Calculated properties

r2SCAN meta-GGA run on rhombohedral GaBP2 (space group #160), (0001) plane strained biaxially by -1.5% finished: atomic volume = 15 A^3/atom
rev-vdW-DF2 run on trigonal InBN2 (space group #156) finished: volumetric mass density = 6.047 g/cm^3, mean nearest-neighbour (NN) spacing = 1.865 Å, a = 2.866 Å, c = 17.79 Å
GW (G0W0 from LDA) run on trigonal InGa2P3 (space group #156), (11-20) plane strained biaxially by -2.4% finished: calculated Eg^dir = 1.462 eV
DFT (PBEsol) run on monoclinic ordered PtGe0.5Si0.5 (space group #4) finished: atomic volume = 15 A^3/atom
GW (G0W0 from PBE) run on CdI2-type MgBr2, (0001) plane strained biaxially by +1% finished: calculated energy gap = 6.3 eV; vs measured: unstrained MgBr2 (P-3m1): band gap = 8.2 eV
PBE+D3(BJ) run on cubic NiO2 (space group #227) finished: calculated energy gap = 1.2 eV
DFT (PBE) run on Hf4SnGeSi2O16 (space group P-4m2), +0.75% biaxial strain in the (001) plane finished: out-of-plane strain normal to (001) = -0.512 %
HSEsol run on Hf2ZrSiS8 (space group Pmm2), at 4.5 GPa finished: calculated Eg^dir = 1.039 eV